Crystal; Space group; Theory; Result
ZnHf4N3; P63/mmc; r²SCAN; "DOS at the Fermi level (SOC included) 0.32 per eV per atom; cohesive energy with SOC 6.45 eV atom⁻¹"
In2Cu3Pd4; C2/m; r²SCAN; bulk resistivity times mean free path along the axis where the product is largest 13.6 ×10⁻¹⁶ Ω m²
Ho5O10Te2Cl3; C2/m; r²SCAN; "electron effective mass m_e* along the b direction 0.55 mₑ; electron effective mass along c 1.5 mₑ; effective electron mass along a* 37 mₑ"
ReLi4O5; P-1; r²SCAN; "Bader partial charge averaged over Li sites 0.90 e; Bader partial charge averaged over Re sites 2.78 e; Bader partial charge averaged over O sites -1.28 e"
Ir2MnMg3; Fd-3m; r²SCAN; "orbital-resolved DOS at E_F for Mn 3d (eV⁻¹ per Mn atom) 0.17; orbital-resolved DOS at E_F for Ir 5d (eV⁻¹ per Ir atom) 0.24"
Y2Mo2Si2C; C2/m; r²SCAN; "yttrium 4d occupation number per atom 2.0; molybdenum 4d occupation number per atom 5.3; occupied Mo 4d band center relative to the Fermi level -2.65 eV; silicon 3p occupation number per atom 2.9; occupied Si 3p band center relative to the Fermi level -3.13 eV; carbon 2p occupation number per atom 3.2"
HfBa2O4; I4/mmm; r²SCAN; average electron effective mass 0.56 mₑ
Mg2Ag2SeO6; C2/m; r2SCAN shifted to the HSE06 gap; "long-wavelength index of refraction 1.94; high-frequency relative permittivity 3.76; refractive index at 589 nm 1.99; double refraction at long wavelengths 0.038; birefringence at a wavelength of 589 nm 0.047; direct-transition absorption onset at α = 1 × 10⁴ cm⁻¹ 3.81 eV"
Sr3Ga4; Immm; r²SCAN; "plasma frequency 2.70 eV; √⟨v_F²⟩ 3.61 ×10⁵ m/s; ρ_0λ product 25.6 ×10⁻¹⁶ Ω m²; minimum plasma frequency 1.99 eV; maximum plasma frequency 3.22 eV; electrical resistivity times electron mean free path (ρ·λ) for transport along the best axis 18.0 ×10⁻¹⁶ Ω m²"
Sn2AuPd2; P-3m1; r²SCAN; "orbital-resolved DOS at E_F for Pd 4d (eV⁻¹ per Pd atom) 0.17; orbital-resolved DOS at E_F for Au 5d (eV⁻¹ per Au atom) 0.072; orbital-resolved DOS at E_F for Sn 5s (eV⁻¹ per Sn atom) 0.057; orbital-resolved DOS at E_F for Sn 5p (eV⁻¹ per Sn atom) 0.30"
EuBi2; Cmcm; r2SCAN+rVV10; DOS at the Fermi level (SOC included) 0.54 per eV per atom
SrAg2CuF6; P21/c; r2SCAN+U; "Ag-site V_zz 5.43 ×10²¹ V/m²; EFG asymmetry (Ag) 0.63; Sr-site V_zz 4.66 ×10²¹ V/m²; EFG asymmetry (Sr) 0.50; Sr NQCC (absolute value) 34.3 MHz; max. NQR freq. (Sr) 5.61 MHz"